Ga dangling bond (backed by three N) with the Ga replaced by Mg, near the interface of Si3N4 on the polar faces of Al0.25Ga0.75N, cation-polar (0001) Al0.25Ga0.75N/Si3N4 interface #1, site 0.6 Å into Al0.25Ga0.75N by HISS (remark: one site in one model; a metastable level in HSE06; the same calculation in HSE06 missed its lab check) -> E(0/-1) − E_V, with E_V of Al0.25Ga0.75N 4.26 eV
near-interface N_O plus F in an a-HfO2/a-In2O3 stack, d_int = 0.6 Å (in a-In2O3, from interface #1) by HISS (remark: one site in one model; one charge is only metastable; the glass itself may hold the carrier; the defect moves or rebonds away from this site; includes a wider rearrangement of the stack; an unsure charge correction; its depth differs with its charge; the same calculation in HSE06 missed its lab check) -> trap energy E_T − E_V for the +3/+2 transition, with respect to the a-In2O3 valence band 3.51 eV
reaction AlH3(N(CH3)3)* → AlH3* + N(CH3)3* on Ir(111) precovered with 2.5 Me-amd per nm², 1.61 nm² cell, Me-amd: N,N'-dimethylacetamidinate by harmonic transition-state theory on RPBE//rev-vdW-DF2 (remark: the barrier may be too high, as the path starts above the reactants' lowest state; may be too fast, as any rise to the separated fragments isn't counted) -> log10 of the reactive sticking probability at 300 °C, assuming no blocking by the layer -10.1
reaction Ni(CH2CHCH2)(Cp)* + H* → Ni(CH2CHCH2)* + CpH* on Ni-terminated δ-Ni2Si(100) (axes b < a < c) precovered with 7.6 H per nm², periodic surface cell of 1.05 square nanometres by RPBE//rev-vdW-DF2 (remark: the layer rearranges into a higher form than its reference, and a lower one may exist; an adsorbate's ring lies on the surface, and has nearly left its metal; the barrier may be too low, as DFT didn't follow the whole path; DFT didn't follow the whole path) -> transition-state energy relative to the separately adsorbed reactants 0.54 eV
hafnia [Pca21, No. 29], H interstitial paired with Hf-site La, spin-1/2 center with charge -1 and roughly C1 symmetry by r²SCAN on HSE06 geometries (remark: this charge is never the stable one; the electron may be partly the host's own) -> summed spin population Σρ(H) 0.49 electrons, summed spin population Σρ(Hf) 0.06 electrons, summed spin population Σρ(La) 0.01 electrons, summed spin population Σρ(O) 0.43 electrons
initially bare α-Al2O3(0001), after replacing 10.2 O per nm² by S, reaction O(surface) + H2S(g) → S(surface) + H2O(g), 1.37 nm² cell by (RPA+rSE)@PBEsol//r²SCAN+rVV10 (remark: not checked against measurements; a rebuilt layer, which a real surface needn't reach) -> cumulative average reaction energy up to this coverage, starting from zero 0.96 eV
sinoite (disilicon dinitride oxide), Si-site Mn, charge -1, spin 2, about C1 symmetry, nucleus: Si with 1 O at 1.63 Å and 3 N at 1.68 to 1.73 Å, 2.96 Å from the atom with the most spin by HSE -> local spin population from Voronoi analysis 0.010 electrons, s-projected spin magnetization within the atom's PAW sphere 0.002 electrons, p contribution to the site's PAW-sphere spin magnetisation 0.004 electrons, integrated d spin density inside the atomic PAW sphere 0.002 electrons
NO-covered Al/Cu-terminated θ-CuAl2(101) surface, periodic surface cell of 1.41 square nanometres by RPBE//rev-vdW-DF2 (remark: not checked against measurements; the surface itself rearranges; at best metastable in rev-vdW-DF2) -> average chemisorption or physisorption energy per adsorbate at 2.8 per nm², negative if bound -2.09 eV, average chemisorption or physisorption energy per adsorbate at 7.1 per nm², negative if bound -1.82 eV, average chemisorption or physisorption energy per adsorbate at 8.5 per nm², negative if bound -1.48 eV